First-principles data

Crystal, Case, Theory, Remark, Result
"Ge(100)-(2×1), with one I on each dimer atom", "etch step (*Ge)2(*GeI)GeI + H2O(g) → (*Ge)2GeI(OH) + *GeHI (H2O breaking the Ge-Ge dimer bond), 1.28 nm² cell", HSE06-D3(BJ)//r²SCAN+rVV10, r2SCAN+rVV10 missed its lab check on barriers, barrier height measured from the adsorbed state 2.22 eV; energy of the transition state relative to the isolated reactants 2.01 eV; backward reaction barrier 0.80 eV
AlN(10-10) slab whose top Al atoms each carry one NH2 and whose top N atoms each carry one H, "reaction N-AlEt2* + NH2 → N-AlEt(CH2CH2)* + NH3 (hydrogen abstraction by a radical; following N-H* + AlEt3 → N-AlEt2* + C2H6; the grafted Al is bonded to one N and one NH2 of the surface), 0.93 nm² surface cell", RPBE//r²SCAN+rVV10, not checked against measurements, intrinsic activation energy (adsorbed state to transition state) 0.02 eV; ΔE‡ relative to separated reactants 0.05 eV; reverse barrier from the adsorbed products 0.75 eV; overall energy barrier including desorption (largest rise from any state to a subsequent one) 0.05 eV
"(010)-oriented β-Ga2O3 with a hydroxylated surface, 5.8 terminal and 5.8 bridge-bonded OH per nm²", "reaction O-H* + Sn(OMe)4 → O-Sn(OMe)3* + MeOH (first ligand exchange), surface cell area 1.37 nm²", r²SCAN+rVV10, this method missed its lab check on barriers; a higher saddle may lie on the way; other bonds change too, ΔE‡ (from the adsorbed state) 1.59 eV
hydroxylated α-Al2O3(1-102) slab with a terminal OH density of 4.1 nm⁻² and a bridging OH density of 4.1 nm⁻², "etch step *Al + *OH + HF(g) + H2O(g) → *Al-F + H2O(g) + H2O(g) (HF turning OH into H2O, with H2O as the proton's relay), 1.22 nm² supercell", r²SCAN+rVV10, not checked against measurements; a higher saddle may lie on the way; the barrier may be largely the molecule's release from another site; the saddle covers only a later part of the step, "barrier height ΔE‡ above the adsorbed pre-reaction complex 0.92 eV; E(TS) − E(separated reactants) -1.92 eV; overall energy barrier (largest increase from any state to a subsequent one, including desorption) 3.87 eV"